Simulation summary

We ran r2SCAN+rVV10 on a Sn (100)/TiO<sub>2</sub> (001) (anatase type) stack and found that its metal–substrate distance is 1.95 Å.